First-principles data

| Crystal | Functional | Remark | Result |
|---|---|---|---|
| La2SiO5(100) grown on Ba2OTe(001) | r2SCAN+rVV10 | - | work of separation 0.89 J m⁻²; minimum distance across the interface d_min 2.89 Å; interface dipole potential -0.82 eV |
| Sr(111)/fluorite-type CaF2(110) | r2SCAN+rVV10 | this method failed a lab check: a work of adhesion's change between two substrates | work of separation 0.63 J m⁻²; effective work of adhesion min(W_sep, 2γ_metal) 0.63 J m⁻²; contact angle 62 ° |
| Cu(111) on YAlO3(001) (orthorhombic perovskite structure) | r2SCAN+rVV10 | this method failed a lab check: a work of adhesion's change between two substrates | work of separation 1.18 J m⁻²; effective work of adhesion min(W_sep, 2γ_metal) 1.18 J m⁻²; contact angle 111 ° |
| I4/mmm Pt2Si(101) on P63/mmc InSe(0001) | r2SCAN+rVV10 | this method failed a lab check: work of separation | work of separation 0.85 J m⁻² |
| LuPd(100) grown on CrO2(100) | r2SCAN+rVV10 | - | work of separation 5.86 J m⁻²; minimum distance across the interface d_min 2.04 Å; ΔΦ (film relative to the substrate) -2.64 eV |
| P6/mmm SrPd5(10-10) on P63/mmc PdTe(10-10) | r2SCAN+rVV10 | - | work of separation 2.13 J m⁻²; minimum distance across the interface d_min 2.52 Å; ΔΦ (film relative to the substrate) 0.37 eV |
| Y2C3(110) grown on V3Si(110) | r2SCAN+rVV10 | - | work of separation 3.88 J m⁻²; minimum distance across the interface d_min 1.95 Å; ΔΦ (film relative to the substrate) -1.12 eV |
| P42/mnm TiO2(100) on Pm-3m Mg3NF3(100) | r2SCAN+rVV10 | - | work of separation 1.04 J m⁻²; minimum distance across the interface d_min 1.92 Å; interface dipole potential 1.84 eV |
| NbAs(103) grown on YScO3(100) | r2SCAN+rVV10 | this method failed a lab check: work of separation | work of separation 1.07 J m⁻² |
| TiW(100) [bcc (100)] grown on Ba5Sb4(001) | r2SCAN+rVV10 | this method failed a lab check: work of separation | work of separation 1.37 J m⁻² |
| MgWO4(010) grown on SrCaSi(100) | r2SCAN+rVV10 | - | work of separation 0.93 J m⁻²; minimum distance across the interface d_min 2.39 Å; interface dipole potential 1.02 eV |
| SrTe(100) grown on YOF(0001) | r2SCAN+rVV10 | - | work of separation 0.39 J m⁻²; minimum distance across the interface d_min 2.54 Å; interface dipole potential 0.37 eV |
| ZrSiS(001) grown on ScPdSb(110) | r2SCAN+rVV10 | this method failed a lab check: work of separation | work of separation 0.98 J m⁻² |
| P21 HfZrO4(001) [ferroelectric hafnia (100)] on Pnma Ca2Si(001) | r2SCAN+rVV10 | - | work of separation 1.31 J m⁻²; minimum distance across the interface d_min 2.30 Å; interface dipole potential 1.15 eV |
| Sb2Te(0001) grown on V2B3(111) | r2SCAN+rVV10 | - | work of separation 1.23 J m⁻²; minimum distance across the interface d_min 2.26 Å; ΔΦ (film relative to the substrate) -0.70 eV |
| Sn(100)/Mo-terminated A15-type Mo3Si(001) | r2SCAN+rVV10 | - | work of separation 2.66 J m⁻²; effective work of adhesion min(W_sep, 2γ_metal) 1.19 J m⁻²; contact angle 0 °; interface spacing 1.63 Å |
| Cu2ZnGeS4(110) grown on cubic CdS(110) | r2SCAN+rVV10 | - | work of separation 0.84 J m⁻²; minimum distance across the interface d_min 2.17 Å; interface dipole potential -0.15 eV |
| NdPt2(100) grown on YSe(100) | r2SCAN+rVV10 | - | work of separation 1.78 J m⁻²; minimum distance across the interface d_min 2.62 Å; ΔΦ (film relative to the substrate) 1.62 eV |
| NbPd3(101) grown on BaTi2O5(10-1) | r2SCAN+rVV10 | this method failed a lab check: work of separation | work of separation 2.33 J m⁻² |
| Fm-3m MnS(100) on Cmce Ta3I7(001) | r2SCAN+rVV10 | - | work of separation 0.24 J m⁻²; minimum distance across the interface d_min 3.02 Å; interface dipole potential 0.31 eV |
| C2/c ZnSiO3(110) on I4/mmm Sr2TiO4(110) | r2SCAN+rVV10 | - | work of separation 1.57 J m⁻²; minimum distance across the interface d_min 1.93 Å; interface dipole potential 1.97 eV |
| ZnSe(110) grown on LaInO3(100) | r2SCAN+rVV10 | - | work of separation 1.14 J m⁻²; minimum distance across the interface d_min 1.95 Å; interface dipole potential 1.27 eV |
| FePd(001) grown on TiRu(100) | r2SCAN+rVV10 | - | work of separation 4.53 J m⁻²; minimum distance across the interface d_min 2.37 Å; ΔΦ (film relative to the substrate) 0.48 eV |
| LaBi(100) grown on Rb2TeCl6(100) | r2SCAN+rVV10 | this method failed a lab check: work of separation | work of separation 0.24 J m⁻² |
| rhombohedral Al2O3(0001) grown on Ge2As2Te5(0001) | r2SCAN+rVV10 | - | work of separation 0.50 J m⁻²; minimum distance across the interface d_min 2.92 Å; interface dipole potential 0.90 eV |
| Ni2B(110) grown on RuAl(100) | r2SCAN+rVV10 | - | work of separation 5.09 J m⁻²; minimum distance across the interface d_min 2.20 Å; ΔΦ (film relative to the substrate) 0.34 eV |
| Pm-3m Ti3AlC(100) on Pm-3m LaMg(100) | r2SCAN+rVV10 | - | work of separation 2.16 J m⁻²; minimum distance across the interface d_min 2.55 Å; ΔΦ (film relative to the substrate) 1.90 eV |
| I4/mmm TiH2(101) on P-6m2 NbN(10-11) | r2SCAN+rVV10 | - | work of separation 3.20 J m⁻²; minimum distance across the interface d_min 1.89 Å; ΔΦ (film relative to the substrate) 0.45 eV |
| CrSBr(001) grown on CaMgC2O6(10-11) | r2SCAN+rVV10 | - | work of separation 0.20 J m⁻²; minimum distance across the interface d_min 3.07 Å; interface dipole potential -0.17 eV |
| NiAl(110)/ζ-Fe2N-type V2C(111) | r2SCAN+rVV10 | - | work of separation 3.14 J m⁻²; effective work of adhesion min(W_sep, 2γ_metal) 3.14 J m⁻²; contact angle 55 °; interface spacing 1.34 Å |
| CrBr3(0001) grown on InSe(0001) (P-6m2) | r2SCAN+rVV10 | - | work of separation 0.20 J m⁻²; minimum distance across the interface d_min 3.63 Å; interface dipole potential -0.05 eV |
| TaN(11-20) (P-6m2) grown on BaCO3(100) | r2SCAN+rVV10 | this method failed a lab check: work of separation | work of separation 1.12 J m⁻² |